{"compound": "Al6P5As", "space_group": "Pmm2, no. 25", "method": "LDA", "remark": "doubtful", "mean electron mass [m_e]": 0.30}
{"compound": "BiGaO3", "space_group": "R3c, no. 161", "system": "-2.25% biaxial strain in the (0001) plane", "method": "PBEsol", "mean electron mass [m_e]": 0.57}
{"compound": "SrLaInO4", "space_group": "I4mm", "method": "LDA", "mean electron mass [m_e]": 0.73}
{"compound": "Ba2TiSnO6", "space_group": "Pmm2, no. 25", "system": "at 9 GPa", "method": "revPBE", "mean electron mass [m_e]": 0.35}